Q: What does r²SCAN+rVV10 give for the etch step Cl(g) → Cl (on its neighbour Si), with the surface's Ge-Si parted (the first reaction of Cl• near the Ge-Si dimer bond of (*Si)2(*SiCl)GeCl) on Si0.5Ge0.5(100)(2×1) with one Cl per dimer atom (near the site: one Si atom starts bonded to Cl at 2.04, Ge at 2.38, Ge at 2.39, Ge at 2.46 Å, 1.22 nm² cell) (remark: a structure isn't fully relaxed; its electronic state is in doubt; one random arrangement of the alloy)?
A: The length of the new Si-Cl bond in the product is 2.09 Å.

Q: What does r²SCAN+rVV10 give for the etch step (*O)(*Si)(*SiCl)SiCl + Cl(g) → Si-Cl-Si, with the radical bridging the two atoms whose bond has parted (Cl• breaking the Si-Si dimer bond; O inserted in one of its back bonds) on Si(100)-(2×1):Cl with one Cl on each dimer atom (1.18 nm² surface cell) (remark: its electronic state is in doubt)?
A: The length of the new Si-Cl bond in the product is 2.20 Å.